Computed values

[r²SCAN molecular dynamics] N4Si3, N primary knock-on atom (PKA), β-Si3N4 lattice, site on a triad axis, 3-fold coordinated by Si, cell size 182 atoms, temperature 0 K, recoil misaligned from [-1010] by ca. 3° and aimed 50° off a bonded neighbour, Si atom at a lateral offset of 1.3 Å and a forward distance of 1.1 Å: greatest kinetic energy of any other atom (after a recoil of 18.8 eV) = 4.3 eV
[r²SCAN on HSE06 geometries] quartz (O2Si) in P3221, zirconium–arsenic complex (Zr_Si–As_Si), charge 0, spin 1/2, about C1 symmetry, nucleus: Zr with 5 O at 1.92 to 2.84 Å, part of the defect, 3.25 Å from the atom with the most spin (remark: this charge is never the stable one; the isotropic part is numerically unsure by about 3 MHz; the isotropic part lacks core polarization; in a test radical the isotropic part was over 25% off the all-electron value): isotropic ⁹¹Zr hyperfine coupling a = -1.32 MHz
[r²SCAN+rVV10] Zr(NMe2)4 adsorbed on Si0.5Ge0.5(100)-(2×1), with one Cl on each dimer atom, coverage 0.82 per nm², reacted: split into ZrC6H18N3Cl (with Cl from the surface, unbound) and C2H6N (on Si), 1 Zr-N bond opened (remark: not checked against measurements; one random arrangement of the alloy; other products may be lower): reactive adsorption energy from the gas (negative if exothermic) = -1.73 eV
[LDA on r²SCAN+rVV10 geometries] RhAl/Ga0.67Sc0.33N/RhAl stack in short circuit ((0001)-oriented wurtzite film, Al-terminated (001) electrodes), 8 cation layers, cation-ordered alloy with the minority species in zigzag chains, CsCl-structured RhAl strained into lattice match with the film, sharp-interface monodomain model (remark: the same calculation in r2SCAN+rVV10 missed its lab check; includes any change in the interface's bonding): change in the electron barrier on polarization switching (pointing away from the electrode minus toward it) = -1.13 eV
[RPBE on rescaled r²SCAN geometries] NZr in Fm-3m, freestanding 3.04-nm-thick (111)-oriented thin film, 23 atomic layers, Zr-terminated on both sides, T = 300 K, transport along [1-21] (remark: not checked against measurements; functionals differ widely on its moments; another spin state competes): ballistic conductance per width = 23.8 G₀/nm, ballistic conductance per cross-sectional area = 0.602 ×10¹⁵ S/m², ratio to the bulk's ballistic conductance per area = 0.538, ratio to the bulk's conductivity (at the same constant relaxation time) = 0.327, share of the ballistic conductance in the better-conducting spin channel = 50 %
[PBEsol on HSE06 geometries] hexagonal La2O3 in P-3m1, Hf on La's site next to Y on La's site, charge 0, spin 1/2, about C1 symmetry, nucleus: La with 7 O at 2.37 to 3.14 Å, with the most spin (remark: the isotropic part lacks core polarization): isotropic ¹³⁹La hyperfine coupling a = 60.9 MHz, axial ¹³⁹La hyperfine coupling b (A∥ = a + 2b) = 7.93 MHz
[r²SCAN on HSE06 geometries] monoclinic HfO2, tantalum–sulfur complex (Ta_Hf–S_O), charge -1, spin 1, on the O site with 3 Hf at a mean 2.08 Å, about C1 symmetry, nucleus: O with 3 Hf at 2.12 to 2.24 Å and 1 Ta at 2.16 Å, 2.16 Å from the atom with the most spin: quadrupole coupling eQVzz/h of ¹⁷O = -0.82 MHz, net spin on the atom (in its Voronoi cell) = 0.079 electrons
[r2SCAN] wurtzite GaN, iron–boron complex (Fe_Ga–B_Ga), lowest-energy structure taken separately for each charge (remark: not checked against measurements): relaxation volume (charge +1, Fermi level at the valence band top) = -7.8 Å³, relaxation volume (charge +1, Fermi level at the conduction band bottom) = -2.1 Å³, slope of the formation energy with tensile biaxial strain in the (001) plane (charge +1, Fermi level at the valence band top) = 90 meV/%, slope of the formation energy with tensile strain under uniaxial stress along [100] (charge +1, Fermi level at the valence band top, minimum over orientations) = -10 meV/%, slope of the formation energy with tensile strain under uniaxial stress along [100] (charge +1, Fermi level at the valence band top, maximum over orientations) = 81 meV/%
[optB86b-vdW on r²SCAN geometries] B2Nb in P6/mmm, rhenium diffusion via vacancies, substitutional on the Nb site, paired with V_Nb (remark: the same calculation in r2SCAN missed its lab check): activation energy of diffusion at a fixed vacancy concentration = 4.88 eV
[r²SCAN+rVV10] Si(110) with adsorbed H covering the rest of the surface, band of the Si-H stretch of SiH bonded to three Si (one mode per cell) beside the reacting site before the step SnH4(g) → SnH3* + H* (at two bonded surface atoms (bare Si and bare Si)), cell covering 1.3 square nanometres (remark: not checked against measurements): infrared intensity (per cell, field normal to the surface) = 10 km/mol
[HISS] zincite (ZnO), Tc on Zn's site, net spin 2 μB at charge +3 and 1 μB at charge +2 (remark: the spin is unsure; such values missed their lab check): vertical emission energy if radiative (electron capture at charge +3) = 0.93 eV, vertical photoionization energy (electron release from charge +2) = 2.84 eV, vertical emission energy if radiative (hole capture at charge +2) = 0.62 eV, vertical photoionization energy (hole release from charge +3) = 2.53 eV
[binary-encounter-Bethe (BEB) theory on Hartree-Fock orbitals with an ωB97M-V threshold] gaseous GeH3(hmds), name: (bis(trimethylsilyl)amino)germane (remark: not checked against measurements): electron-impact ionization rate coefficient (Maxwellian electrons, kT = 2 eV) = 5.8e-16 m³/s, electron-impact ionization rate coefficient (Maxwellian electrons, kT = 3 eV) = 5e-15 m³/s, electron-impact ionization rate coefficient (Maxwellian electrons, kT = 5 eV) = 3.6e-14 m³/s, electron-impact ionization rate coefficient (Maxwellian electrons, kT = 10 eV) = 2e-13 m³/s
[r²SCAN ΔSCF] 3C-GaP, rhodium atom occupying a gallium lattice site (Rh_Ga), charge +2, atom: P with 1 Rh at 2.27 Å and 3 Ga at 2.42 to 2.43 Å, 2.3 Å from the defect (remark: such values missed their lab check, which had only other elements; one k-point can split like atoms by about 0.3 eV; less sure, as charge may have moved towards the hole): core-level P 2p binding-energy shift (relative to the perfect crystal) = 0.92 eV, final-state (screening) part of the P 2p shift (relative to the perfect crystal) = -0.32 eV
[DD-PBE0 on HSE06 geometries] w-AlN, zirconium–hafnium complex (Zr_Al–Hf_Al), charge 0, spin 1, about Cs symmetry, nucleus: Hf with 5 N at 2.05 to 2.88 Å, part of the defect, 2.84 Å from the atom with the most spin (remark: the ground state is unsure): net spin on the atom (in its Voronoi cell) = 0.475 electrons
[PBEsol on rescaled r²SCAN geometries] PTa in I41md, freestanding 2.85-nm-thick (001)-oriented thin film, 20 atomic planes, different top and bottom terminations (top: Ta), 300 K, current flow in the better-conducting in-plane ⟨100⟩ direction (remark: not checked against measurements; functionals differ widely on its moments): ballistic conductance per width = 12.7 G₀/nm, ballistic conductance per cross-sectional area = 0.346 ×10¹⁵ S/m², ratio to the bulk's ballistic conductance per area = 6.79, ratio to the bulk's conductivity (at the same constant relaxation time) = 4.85
[rev-vdW-DF2] reaction Si2H6* → 2 SiH3* on Si-terminated tetragonal MoSi2(112) precovered with 4.0 N(CH3)2 per nm², 1.24 nm² of surface per periodic cell (remark: not checked against measurements; an adsorbed state may be short-lived): reaction energy (each species adsorbed separately) = -0.37 eV
[r2SCAN] amorphous In-Ga-Zn oxide (In:Ga:Zn = 5:1:3), In atom (bonded to 5 O; to 6 O without the defect; 1.85 Å from the defect) at an O vacancy (charge 0; the missing O was bonded to 4 In; nearest metals In at 1.8 Å, In at 1.9 Å, In at 1.9 Å, In at 3.6 Å and In at 3.7 Å) (remark: such values missed their lab check, which had only other elements; a learned potential made the glass): quadrupole coupling C_Q of ¹¹⁵In = -234 MHz, field-gradient asymmetry η = 0.59
[RPBE//rev-vdW-DF2] reaction Co(iPr-dad)2(g) + Si2Cl6(g) + H2(g) → CoSi2(s) + 6 C2H4(g) + 4 HCN(g) + 6 HCl(g), iPr-dad: 1,4-diisopropyl-1,4-diazabutadiene (remark: this method missed its lab check, putting depositions too far uphill): electronic reaction energy = 10.49 eV, reaction free energy with each gas at 1 bar (200 °C) = -0.55 eV, reaction free energy with each gas at 1 bar (300 °C) = -2.58 eV, reaction free energy with each gas at 1 bar (400 °C) = -4.59 eV
[r²SCAN+rVV10] Si DB backed by three Si atoms near the Si(001)/HfO2 interface, 0.7 Å into the Si from interface 2, the lower (001) face of Si against HfO2, total charge 0, reaction: Si-F + H2O → Si-OH + HF (remark: one path at one site in one model; an end point may not be fully relaxed; the path dips below its end; not checked against measurements): energy of the final state relative to the neutral passivated site alone and H2O in the gas = -0.73 eV
[r²SCAN+rVV10 on r²SCAN geometries] an extra Zr atom in amorphous InGaZnO4, charge +4, Fermi level at mid-gap, mean over cells' lowest sites (remark: not checked against measurements; a learned potential made the glass): solution energy (against bulk Zr) = -8.90 eV, solution energy (against a free Zr atom) = -14.86 eV
[r2SCAN] amorphous ternary oxide containing indium and gallium in a mole ratio of 1 to 5, Ga atom (bonded to 4 O; to 5 O without the defect; 3.88 Å from the defect) at an O vacancy (charge 0; the missing O was bonded to 1 In and 2 Ga; nearest metals Ga at 1.3 Å, Ga at 1.4 Å, In at 2.6 Å, Ga at 3.3 Å and In at 3.7 Å) (remark: such values missed their lab check; a learned potential made the glass; the sign means little, as η is near 1): quadrupole coupling C_Q of ⁷¹Ga = -14.9 MHz, field-gradient asymmetry η = 0.93
[r²SCAN+rVV10] a free-standing (111) film of 6 cation layers cut from cubic (fluorite, Fm-3m) CeO2, 1×2 cell, bare, doped with 2 La for Ce and 1 O vacancy per 102 Å² cell, dopants in the second cation layer (remark: not checked against measurements): mean change on doping in the bond vectors of cation layer 1 (counted from the face near the dopants) = 0.26 Å, mean change on doping in the bond vectors of cation layer 2 (counted from the face near the dopants) = 0.15 Å, mean change on doping in the bond vectors of cation layer 3 (counted from the face near the dopants) = 0.03 Å, mean change on doping in the bond vectors of cation layer 4 (counted from the face near the dopants) = 0.01 Å, mean change on doping in the bond vectors of cation layer 5 (counted from the face near the dopants) = 0.00 Å, mean change on doping in the bond vectors of cation layer 6 (counted from the face near the dopants) = 0.00 Å
[optB88-vdW//rev-vdW-DF2] breakup of surface-bound CH3OH into adsorbed CH3 and OH fragments on the (321) face of molybdenum already carrying 2.7 CH2CHCH2 per square nanometer, 1.11 nm² of surface per periodic cell (remark: the same calculation in rev-vdW-DF2 missed its lab check on clean surfaces' barriers; a structure isn't fully relaxed; any barrier to entering the layer is left out): energy of the transition state relative to the gas-phase reactant = 0.01 eV
[r²SCAN+rVV10] glassy TiSi2O6, one HCl molecule, most stable site in a single supercell, center 3.12 Å from the nearest unperturbed host atom, shortest guest–host distance d(H–O) = 2.18 Å, static (remark: a learned potential made the glass; bonds of the glass change; for the intact gas, which may also react with the glass; counted from a lower form of the glass): Bader charge of the molecule = 0.01 e, bond length in the molecule = 1.291 Å, largest displacement of an atom of the glass = 0.56 Å, strain energy of the glass = 0.05 eV
[RPBE//rev-vdW-DF2] SiHCl3* → SiCl3* + H* on Si-terminated TaSi2(10-12) with 7.9 Si/nm² preadsorbed, 1.53 nm² of surface per periodic cell (remark: the reactant is unbound in this method, so this means little): activation barrier from the adsorbed reactant = 1.01 eV
[LAK on r²SCAN+rVV10 geometries] 2H-WS2 (P63/mmc) with Sn on 4.17% of the W sites (7.7×10²⁰ cm⁻³), bulk layered crystal, periodic array of neutral dopants, at the undoped r2SCAN+rVV10 lattice, no spin-orbit coupling (remark: not checked against measurements; a negative gap means that bands overlap; its carriers are neither clearly free nor bound): calculated gap between the doped cell's filled and empty bands (at the sampled k-points) = -0.001 eV
[HISS] HfSiO4 in I41/amd, Sn on Hf's site, net spin 0 μB at charge 0 and 1 μB at charge -1 (remark: one charge is never the lowest (negative U)): mass-weighted displacement ΔQ between the charge states (0/-1) = 2.11 amu^½ Å, largest displacement of an atom between the charge states (0/-1) = 0.13 Å
[r2SCAN] amorphous ternary oxide containing indium and zinc in a mole ratio of 2 to 1, In atom (bonded to 5 O and 1 H; to 6 O without the defect; 1.99 Å from the defect) at an O vacancy holding two H (charge 0; as two H on metals; the missing O was bonded to 4 In; nearest metals In at 1.9 Å, In at 2.1 Å, In at 2.4 Å, In at 2.6 Å and In at 3.4 Å) (remark: such values missed their lab check, which had only other elements; a learned potential made the glass; the sign means little, as η is near 1): quadrupole coupling C_Q of ¹¹⁵In = -165 MHz, field-gradient asymmetry η = 0.96
[r²SCAN+rVV10//rev-vdW-DF2] the reaction CH2NH2* → CH2* + NH2* on Al/Cu-terminated η2-CuAl(001) (axes b < c < a) (remark: not checked against measurements): reaction energy (each species adsorbed separately) = -0.26 eV
[LAK ΔSCF on r²SCAN geometries] amorphous ternary oxide containing indium and gallium in a mole ratio of 1 to 1, Ga atom (with a share of the trapped electrons; neighbours O at 1.84, 1.94 and 2.02 Å; nearest metal In at 2.79 Å; 4.09 Å from the defect) at an O vacancy holding one H (charge -1; as H on metal; the missing O was bonded to 1 In and 2 Ga; nearest metals Ga at 1.7 Å, In at 2.0 Å, Ga at 3.0 Å, Ga at 3.5 Å and Ga at 3.5 Å) (remark: not checked against measurements; a learned potential made the glass; it may ionize in a larger cell; metals trap two of the electrons, and in HSE06 such forms are almost never as stable as charge +1; includes a lasting rearrangement of the glass; without the cell's charged background, about 0.2 eV higher per unit of positive charge): core-level Ga 2p binding-energy shift (relative to its element's mean in the defect-free film) = -0.86 eV
[G0W0@ωB97X-D3(BJ)//ωB97X-D3(BJ)] gaseous W(OH), name: hydroxotungsten (remark: not checked against measurements; a ground state's spin is unsure): binding energy of occupied level 7 (counted from the highest, with levels of like energy grouped) = 17.6 eV, binding energy of occupied level 8 (counted from the highest, with levels of like energy grouped) = 31.0 eV
[optB88-vdW//rev-vdW-DF2] reaction WCl6(g) + B2H6(g) → W(s) + 2 BCl3(g) + 3 H2(g) (remark: this method missed its lab check, putting depositions too far uphill): electronic reaction energy = -1.24 eV, reaction free energy with each gas at 1 bar (200 °C) = -3.44 eV, reaction free energy with each gas at 1 bar (300 °C) = -3.82 eV, reaction free energy with each gas at 1 bar (400 °C) = -4.20 eV